First-principles data

| Crystal | Symmetry | Case | Method | Remark | Surface energy σ [J m⁻²] |
|---|---|---|---|---|---|
| Pt2Mo-type VNi2 | Immm | (001) surface, 11.3 Å film | DFT (r2SCAN) | doubtful: it includes the strain energy of another functional's geometry | 2.99 |
| ordered In0.8Al0.2Sb | Cm, #8 | (010) surface, 6.9 Å thick film | SevenNet-l3i5 (machine-learned potential) | - | 0.33 |
| tetragonal WO3 | P4/ncc | (100) surface, 13.2 Å film | DFT (PBE) | doubtful: it includes the strain energy of another functional's geometry | 0.88 |
| alpha-nickel monosulfide | P6_3/mmc, #194 | (11-20) surface, 5.1 Å thick film | PET-OMat-S (machine-learned potential) | - | 0.42 |
| CsCl-type AlFe | - | (110) surface, 8.0 Å thick film | DFT (PBE) | doubtful: it includes the strain energy of another functional's geometry | 1.93 |
| A-type lutetium(III) oxide | - | (0001) surface, 5.8 Å thick film | PBE+D3(BJ) | doubtful: it includes the strain energy of another functional's geometry | 1.02 |
| NbAsP | C2/m, #12 | (100) surface, 16.1 Å thick film | MACE-MPA-0 (machine-learned potential) | - | 1.41 |
| Zr3Ga2 | P4/mbm, #127 | (100) surface, 14.5 Å thick film | PET-MAD-S 1.6 (machine-learned potential) | - | 2.09 |
| TiTaSi4 | P2_1/m, #11 | (010) surface, 7.1 Å thick film | RPBE | doubtful: it includes the strain energy of another functional's geometry | 1.27 |
| ZnGeAs2 (zinc germanium diarsenide) | R3m, #160 | (11-20) surface, 8.0 Å thick film | DFT (PBEsol) | - | 0.59 |
| TaWSi4 | C2/m | (100) surface, 16.0 Å film | PW91 | doubtful: it includes the strain energy of another functional's geometry | 2.18 |
| KLaTi2O6 | I-42m, #121 | (100) surface, 10.9 Å thick film | DFT (PBEsol) | - | 0.95 |
| Zr2CN | C2/m, #12 | (010) surface, 8.2 Å thick film | PET-OMat-S (machine-learned potential) | - | 2.74 |
| ordered Zr0.5Ti0.5Si | Pmc2_1, #26 | (010) surface, 10.4 Å thick film | DFT (PBE) | - | 2.26 |
| hexagonal lanthanum(III) oxide | - | (001) surface, 12.1 Å thick film | SevenNet-l3i5 (machine-learned potential) | - | 0.63 |
| α-magnesium dihydride | P4_2/mnm, #136 | (001) surface, 9.0 Å thick film | PBEsol+D3(BJ) | doubtful: it includes the strain energy of another functional's geometry | 0.99 |
| TlAlPAs | P3m1, #156 | (11-20) surface, 10.3 Å thick film | DFT (r2SCAN) | - | 0.43 |
| PdTe2 (palladium ditelluride) | P-3m1, #164 | (11-20) surface, 8.1 Å thick film | PET-MAD-S 1.6 (machine-learned potential) | - | 0.61 |
| TaMoN2 | P3m1, #156 | (11-20) surface, 6.1 Å thick film | PET-OMAD-S (machine-learned potential) | - | 1.30 |
| L12 Fe3Pd | Pm-3m | (111) surface, 4.3 Å film | DFT (PBE) | - | 1.83 |
| Mg3SSe2 | P3m1, #156 | (11-20) surface, 4.2 Å thick film | DFT (LDA) | doubtful: it includes the strain energy of another functional's geometry | 0.56 |
| Co2C (dicobalt carbide) | Pnnm, #58 | (100) surface, 6.5 Å thick film | DFT (PBEsol) | - | 2.73 |
| Ta2NbC3 | Immm, #71 | (010) surface, 8.9 Å thick film | DFT (PBEsol) | - | 1.79 |
| ilmenite-type MgSnO3 | R-3 | (11-20) surface, 5.3 Å film | SevenNet-0+D3(BJ) (machine-learned potential) | - | 1.53 |
| CuSe2 (copper diselenide) | Pa-3, #205 | (001) surface, 12.1 Å thick film | DFT (PBEsol) | - | 0.26 |
| ordered Ta0.5Nb0.5N | Imm2, #44 | (100) surface, 5.9 Å thick film | PET-MAD-S 1.6 (machine-learned potential) | - | 3.34 |
| PbCdSSe | R3m, #160 | (11-20) surface, 6.3 Å thick film | DFT (PBE) | doubtful: it includes the strain energy of another functional's geometry | 0.25 |
| KO3Br | R3m | (11-20) surface, 9.1 Å film | SCAN | doubtful: it includes the strain energy of another functional's geometry | 0.21 |
| Ni2InSb | Pmn2_1, #31 | (100) surface, 3.8 Å thick film | MACE-MPA-0 (machine-learned potential) | - | 0.74 |
| ordered Ti0.5Zr0.5N | P4/mmm, #123 | (110) surface, 11.0 Å thick film | DFT (r2SCAN) | - | 1.45 |
| TiCrN2 | P4/mmm | (110) surface, 4.2 Å film | DFT (r2SCAN) | doubtful: it includes the strain energy of another functional's geometry | 1.52 |
| Be2Cd3S4Te | I-4m2, #119 | (100) surface, 5.8 Å thick film | PBE+D3(BJ) | doubtful: it includes the strain energy of another functional's geometry | 0.54 |